Calculated properties

Formula & System & Method & Average Zr–O bond length [Å] & Minimum intermolecular C–H distance [Å] & Minimum intermolecular O–H distance [Å] & Closest approach of hydrogen atoms in different molecules [Å] & Minimum intermolecular Zr–C distance [Å] \\
\hline
solid Zr(acac)3(OiPr) & molecular crystal, space group Pna21, 4 formula units per primitive cell & rev-vdW-DF2 & 2.163 & 2.71 & 2.47 & 2.29 & 4.16 \\